Simulation summary

Formula  Space group  Case  Method  Remark  Result  measured
AgSr2LiO4  P4/mmm  -  HSEsol  -  bulk modulus 102 GPa  -
In2RaBr6  R3  -  HSE06+D3(BJ)  -  calculated bandgap 3.49 eV  -
Ta2YSi2C  P4/mmm  -  rSCAN  -  volume per atom 16.8 Å^3/atom  -
n = 2 Ruddlesden–Popper Ti2Sr3O7  -  +1.5% [100]/[001] shear strain  r2SCAN  without LO-TO splitting  ω_max(Γ) 689 cm-1  -
AgAsO3  C2/m  -  PET-OMAD-S (machine-learned potential)  without LO-TO splitting  ω_max(Γ) 704 cm-1  -
TaSr2NO3  Cmcm  biaxial ε∥ = -2.4%, (010) plane  MACE-MPA-0 (machine-learned potential)  -  strain-induced change in total energy 12.65 meV atom⁻¹; ⟨σ∥⟩ (tension positive) -5.794 GPa  -
WSnCu6Se4S4  Imm2  biaxial ε∥ = +2.4%, (010) plane  r2SCAN  -  calculated minimum direct energy gap 0.418 eV  -
AlCuNiTa  F-43m  -  r2SCAN  without LO-TO splitting  ω_max(Γ) 293 cm-1  -
Na3TeF  Pm-3m  biaxial ε∥ = -1.6%, (001) plane  HSE12+SOC  -  calculated bandgap 3.50 eV  -
La4S2TeSeH4  C2/m  +0.8% biaxial strain in the (001) plane  r2SCAN  -  static relative permittivity 15.6  -
WNb2B6  R-3m  -  r2SCAN  -  ρ 8.847 g/cm3; average distance from each atom to its closest neighbor 1.967 Å; cell length a 5.320 Å; c 9.982 Å; mean distance d_avg of the 12 nearest atoms from the Nb site 2.435 Å  -
MgO  P42/mnm  -  r2SCAN+D3(BJ)-ATM  -  lowest optical phonon frequency at Γ (imaginary shown as negative) 106.6 cm-1; mean electronic dielectric constant ε∞ 2.758; static refractive index n(0) averaged over directions 1.661; birefringence Δn (ne − no) -0.014  MgO (Fm-3m): electronic permittivity = 3 (from n squared); MgO (periclase, Fm-3m): refractive index = 1.737 (single crystal, at 589 nm, synthetic)
TiYF6  Fm-3m  -  r2SCAN  -  formation enthalpy -3.98 eV/atom  -
ordered Sn0.375Si0.625  R3m  -  LDA  doubtful: it includes the strain energy of another functional's geometry  formation enthalpy 0.18 eV/atom  -
Ag2CsF3  Immm  -  DD-r2SCANH  -  calculated bandgap 4.21 eV  -
Sn2Pd2Sr  C2/m  -  GAM  -  formation enthalpy -0.48 eV/atom  -